Simulation summary

Within r2SCAN+rVV10, a surface O atom (bonded to Zn and Ga, and to Ga of the adsorbate; 0.6 Å below the adsorbate-free surface's top heavy atom) beside the adsorbed product of the step O-GaEt2* + H2O → O-GaEt(OH)* + C2H6 (earlier: GaEt3 binds at O-H and loses Et as C2H6) on amorphous InGaZnO₄ bearing 6.9 OH groups per square nanometer (adsorbate coverage of 0.86 per nm²) (remark: one small patch, and a learned potential made the glass; the surface is metastable, as it has a lower form; the product may have lower forms) is found to have an O-Zn bond distance of 1.88 Å, an O-Ga bond distance of 1.96 Å and a r(O_surf–Ga_ads) of 1.84 Å.
A surface O atom (bonded to Zn, and to Si of the adsorbate; accepting an H bond from O; 0.7 Å above the adsorbate-free surface's top heavy atom) beside reacted SiMe3Cl (split into C3H9Si (on O) and Cl (on Zn)) on hydroxylated wurtzite ZnO(0001), with 5.6 bridging OH per nm² (coverage 0.92 per nm²) was studied in r2SCAN+rVV10 (remark: the slab has an unscreened polarization field; other products may be lower), where its O-Zn bond distance equals 1.92 Å, its r(O_surf–Si_ads) equals 1.62 Å and its H···A contact length of the accepted hydrogen bond (D = O) equals 1.57 Å.